Calculated properties

compound; space group; method; computed band gap with SOC [eV]
FeNiIr; Imm2; r²SCAN; 0.00
KAcCu2Sb2; P-3m1; HSE06; 0.00
Sr2Au7Bi; P-4m2; HSE06; 0.00
Ti5Pt4Zn; P4/mmm; r²SCAN; 0.00
Pd2AuBi4; R-3m; r2SCAN+rVV10; 0.00
K4MgPu3O12; Im-3m; r²SCAN; 0.11
TaNb2Mn; P4/mmm; r²SCAN; 0.00
Zr3CBi; Cmcm; r²SCAN; 0.00
Hf7ZrO16; P1; HSE06; 5.88
MnPt2Au; P4/mmm; r²SCAN; 0.00
NiRh6Pt5; Immm; r²SCAN; 0.00
LaTaAsO; P4/nmm; r²SCAN; 0.00
Ca2Ag3Ga4Sn; P-4m2; r²SCAN; 0.00
ordered La5Sn1.5Ge1.5; P-62m; r²SCAN; 0.00
HfNi2ZnSb2; I-42d; r²SCAN; 0.00
Pd6Bi2Te; Immm; r²SCAN; 0.00
Ba2GeSbAs; P2_1/m; HSE06; 0.00
MgPd5Te; P4/mmm; HSE06; 0.00
Sr2NiPt3Sb4; P-4m2; r²SCAN; 0.00
SbAsP2; R3m; HSE06; 0.00
Sc4RhTe; Pnma; r²SCAN; 0.00
Sr2Pt3CuSb4; P-4m2; r²SCAN; 0.00
IrPdCuGa; F-43m; r²SCAN; 0.00
CrNi12Pt3; P4/mmm; r²SCAN; 0.00